Simulation summary

Q: What does r²SCAN give for Ti4GeN3 in P63/mmc, No. 194?
A: The E_f is -1.63 eV per atom.

Q: What does PBEsol give for a neutral Fr vacancy in Fr2NaAsBr6 in Fm-3m (40-atom cell) (remark: doubtful: the moment doesn't fit the electron count, so bands are partly filled on this k-mesh)?
A: The net spin magnetization integrated over the cell is 0.799 μB and the largest local spin magnetic moment μ_spin is 0.025 μB.

Q: What does PBEsol+D3(BJ)+U give for L21 InAg2Dy (remark: doubtful: the cells may be in different spin or electronic states, so their differences needn't come from the stated change)?
A: The total magnetic moment per atom is 1.23 μB per atom.

Q: What does r²SCAN give for a neutral O interstitial in Zn6S3Se2Te in P3m1, No. 156 (36-atom supercell, elemental reference states)?
A: The formation energy E_f is -0.02 eV.

Task: estimate the TM result for a Sb dopant on a Ti site in Ti2C in I41/amd, No. 141 (1/16 substitution).
Answer: density of states N(E) averaged over approximately E_F ± 0.4 eV 0.585 states/eV per atom

Q: What does HSE06 give for a (010)-oriented NbRhO4 surface in P2/c, No. 13 (film 11.4 angstroms in thickness)?
A: The EA is 5.36 eV.

Task: estimate the PBEsol result for a (001)-oriented AgMgF4 surface in P21/c, No. 14 (film 8.1 angstroms in thickness).
Answer: electron work function 6.93 eV

Task: estimate the MS1 result for GeSiCSn in Pmm2.
Answer: density of states N(E) averaged over approximately E_F ± 0.2 eV 0.158 states/eV per atom

Task: estimate the PBEsol result for Zn2MgSrSi2 in P-3m1, No. 164 (remark: without LO-TO splitting).
Answer: highest-frequency Γ mode without LO–TO splitting 306 cm⁻¹

Task: estimate the TM result for HfTiO4 in I41md.
Answer: volume 11.5 Å³/atom

Q: What does PBEsol give for an atomically thin sheet of Mo2Te3Se (remark: doubtful)?
A: The EA is 3.64 eV.

Q: What does PBEsol give for an Ag dopant on a Cu site (10-fold site) in Cu4HfY in P4/mmm, No. 123 (12.5% Ag doping)?
A: The density of states N(E) averaged over approximately E_F ± 0.4 eV is 0.405 states/eV per atom.

Q: What does r2SCAN+D3(BJ) give for Bi3Sc5O4S8 in Imm2, No. 44?
A: The E_f is -1.95 eV per atom.

Q: What does r²SCAN give for Sb substituting for Ni in rutile NiF2 in P42/mnm (1 in 8) (remark: doubtful: the moment doesn't fit the electron count, so bands are partly filled on this k-mesh)?
A: The calculated largest spacing between adjacent energy levels near the Fermi level is 2.501 eV and the calculated HOMO-LUMO energy gap ΔE_HL is 0.000 eV.
In experiments on undoped NiF2 (P42/mnm), the band gap is 9.0 eV.

Q: What does GAM give for a neutral Ge antisite on the I site (next to 1 Ge and 2 Sr) in a sheet of SrGe2I6 (cell size N_atoms = 27)?
A: The ionisation energy is 5.09 eV.

Q: What does r2SCAN+rVV10 give for a (010)-oriented ZnCd3Se3Te surface in Cm, No. 8 (film 8.6 angstroms in thickness)?
A: The EA is 3.97 eV.